Computed values

HfHgN₂ (space group R3̄m)
functional: PET-OMat-S (machine-learned potential)
ΔHf: -0.7 eV/atom

C₄SiTiW₂ (space group P3m1), +1% biaxial strain parallel to (0001)
functional: DFT-PBEsol
density of electronic states g(E) within roughly 0.2 eV on either side of the Fermi level: 0.462 states/eV per atom
strain energy per atom: 2.289 meV/atom
mean biaxial stress (tension positive): 2.965 GPa

Cd₆S₃Se₂Te (space group P4̄m2)
functional: PET-OMat-S (machine-learned potential)
remark: without LO-TO splitting
highest-frequency Γ mode without LO–TO splitting: 256 1/cm

AlCuGa₂Ir₂Ti₃ (space group Amm2)
functional: SOGGA11
density of electronic states g(E) within roughly 0.2 eV on either side of the Fermi level: 0.476 states/eV per atom

Br₂Sn (space group C2/m), [100] axis strained by +1.5%, remaining dimensions unchanged
functional: r²SCAN+rVV10
remark: without LO-TO splitting
highest-frequency Γ mode without LO–TO splitting: 165 1/cm

NiAl4Ge (space group P4/mmm)
functional: PET-OMat-S (machine-learned potential)
lowest ω_opt(Γ) (< 0 if imaginary): 113.8 1/cm

ordered Mg₀.₅Hg₀.₅O (space group R3̄m)
functional: vdW-DF-C09
conduction-band effective mass: 0.42 m_0

C₂GaNb₄Zn (space group P6̄m2)
functional: DFT-PBEsol
lowest ω_opt(Γ) (< 0 if imaginary): 73.38 1/cm
ρph(300 K) in the ab plane: 26.82 μΩ cm
phonon-limited resistivity along the c axis at 300 K: 142.4 μΩ cm
EPC constant λ: 0.395
mean free path le of conduction electrons at 300 K: 6.097 nm